ωB97M-V/C-PCM//B3LYP-D4 gives H3O⁺-promoted hydrolysis of the Si–H bond of SiH3-H in aqueous acid (direct mechanism with no adduct intermediate, 3 additional explicit waters, etchant concentration 1 mol/L) (remark: this method missed its lab check; probably too high, as the hydronium must stay beside the bond) a Gibbs energy barrier at 25 °C (largest rise from the reactants or any minimum reached first) of 128.6 kJ/mol and a log10 of the Eyring rate per bond in s⁻¹ (25 °C, 1 mol/L of etchant) of -9.7.

LAK on r2SCAN geometries gives an O atom (neighbours Ga at 1.84 Å (which has 4 O), Ga at 1.91 Å (5 O), In at 2.22 Å (5 O); 2.49 Å from the defect) at an O vacancy (charge 0; the missing O was bonded to 1 In and 2 Ga; nearest metals Ga at 1.5 Å, In at 1.9 Å, Ga at 2.4 Å, Ga at 3.3 Å and Ga at 3.7 Å) in amorphous In-Ga-Zn oxide (In:Ga:Zn = 2:3:1) (remark: such values missed their lab check; a learned potential made the glass) a quadrupole coupling C_Q of ¹⁷O of 4.98 MHz and a field-gradient asymmetry η of 0.02.

binary-encounter-Bethe (BEB) theory on Hartree-Fock orbitals with an ωB97M-V threshold predicts that gaseous AlCl2Br (name: bromodichloroaluminium) (remark: this method missed its lab check) has a peak total electron-impact ionization cross section of 12.1 Å².

PBEsol on rescaled r2SCAN geometries gives a free-standing 2.93 nm thick (100) film of HfN [Fm-3m] (13 atomic layers) (remark: not checked against measurements) an excess energy over the bulk crystal (0 K) of 0.083 eV/atom and an excess energy per nominal surface area (0 K) of 1.72 J/m².